We ran DFT-r2SCAN on Hf2InS [R3m] (on the lattice of Ti2InS) and found that its phonon-limited basal-plane resistivity at 300 K is 23.83 μΩ-cm, its e-ph resistivity at 300 K (I ∥ c) is 83.59 μΩ-cm, its electron-phonon coupling parameter is 0.414 and its average distance an electron travels between collisions at 300 K is 5.291 nm.
When the niobium nickel germanide NbNi6Ge [No. 187] is calculated with DFT-r2SCAN, the phonon-limited basal-plane resistivity at 300 K is 34.21 μΩ-cm, the e-ph resistivity at 300 K (I ∥ c) is 10.76 μΩ-cm, the electron-phonon coupling parameter is 0.132 and the average distance an electron travels between collisions at 300 K is 10.64 nm.
We ran DFT-r2SCAN on Zr2C [P-3m1] (on the lattice of Ta2C) and found that its phonon-limited basal-plane resistivity at 300 K is 23.78 μΩ-cm, its e-ph resistivity at 300 K (I ∥ c) is 27.50 μΩ-cm, its electron-phonon coupling parameter is 0.449 and its average distance an electron travels between collisions at 300 K is 4.685 nm.
When intermetallic RuRh2 [No. 164] is calculated with DFT-PBEsol, the phonon-limited basal-plane resistivity at 300 K is 5.845 μΩ-cm, the e-ph resistivity at 300 K (I ∥ c) is 8.329 μΩ-cm, the electron-phonon coupling parameter is 0.442 and the average distance an electron travels between collisions at 300 K is 7.345 nm.
We ran DFT-r2SCAN on the strontium magnesium copper silicide SrMgCu2Si2 [No. 164] and found that its phonon-limited basal-plane resistivity at 300 K is 15.08 μΩ-cm, its e-ph resistivity at 300 K (I ∥ c) is 29.93 μΩ-cm, its electron-phonon coupling parameter is 0.381 and its average distance an electron travels between collisions at 300 K is 8.974 nm.
We ran DFT-PBEsol on intermetallic YScCuAg [No. 99] (remark: doubtful) and found that its phonon-limited basal-plane resistivity at 300 K is 26.71 μΩ-cm.
We ran DFT-PBEsol on Ti4ZnC2Sb [No. 187] (using the Ti4AuC2Sb cell parameters) and found that its phonon-limited basal-plane resistivity at 300 K is 23.66 μΩ-cm, its e-ph resistivity at 300 K (I ∥ c) is 153.9 μΩ-cm, its electron-phonon coupling parameter is 0.431 and its average distance an electron travels between collisions at 300 K is 5.075 nm.
We ran DFT-r2SCAN on the hafnium aluminum boride Hf2AlB6 [No. 191] and found that its phonon-limited basal-plane resistivity at 300 K is 8.244 μΩ-cm, its e-ph resistivity at 300 K (I ∥ c) is 9.382 μΩ-cm, its electron-phonon coupling parameter is 0.302 and its average distance an electron travels between collisions at 300 K is 18.05 nm.